Calculated properties

Within PBEsol, LaBrCl₂ [Pm, no. 6] is found to have a formation energy of -2.40 eV/atom.
Within SevenNet-l3i5 (machine-learned potential), Li₂MgGeO₄ [C2/m, no. 12] is found to have an atomic volume of 9.2 Å³ per atom.
Within r2SCAN, Si₇C₉ [Pmm2, no. 25] (under 0.5 GPa) is found to have a calculated electronic band gap of 0.00 eV.
VCr2Sn [Fm-3m] was studied in SevenNet-0 (machine-learned potential), where its modulus of rigidity (Hill average) equals 7.31 GPa, its Young's modulus (Voigt–Reuss–Hill average) equals 21.65 GPa, its C11 equals 227.1 GPa, its C12 equals 160.7 GPa, its C44 equals 0.60 GPa and its ν_H equals 0.480.